Computed values

Compound; Method; Result
Si0.875Ge0.125/Si0.71875Ge0.15625Sn0.125 heterostructure on a (001) Si substrate; HSE06 + SOC; "electron barrier from the first layer into the second -0.0148 eV; hole barrier from the first layer into the second -0.480 eV; computed first layer's gap 1.02 eV; computed second layer's gap 0.527 eV"
cubic TiC(100) deposited on rock-salt NdSb(100), lattice match 2; r2SCAN+rVV10; "work of separation 1.56 J/m²; shortest distance across 2.24 Å; contact potential 0.718 eV"